First-principles data

Formula	Case	Functional	Remark	Result
silanol-terminated SiO2 (α-cristobalite, (101) face) with 4.9 single ≡Si–OH sites per nm²	C atom (in a molecule with no bond to the surface; bonded to 2 H, C and Ru; one of 2 alike) of intact adsorbed (2,4-dimethylpentadienyl)(ethylcyclopentadienyl)ruthenium, adsorption density 0.61 nm⁻²	HSE06 ΔSCF on r2SCAN+rVV10 geometries	its lab check passed, but had no case like this	binding energy E_b of the carbon 1s level with respect to the vacuum level of the surface without adsorbates (calibrated to one measured line) 289.18 eV
Ru(0001) slab with an ordered (2×2) overlayer of O adatoms in threefold hcp positions (¼ monolayer)	C atom (bonded to 3 H and C) of intact adsorbed BuSH, adsorption density 0.99 nm⁻²	RPBE ΔSCF on r2SCAN+rVV10 geometries	its lab check passed, but had no case like this	binding energy of the C 1s photoemission line (zero at the Fermi level, calibrated using one measured line) 284.32 eV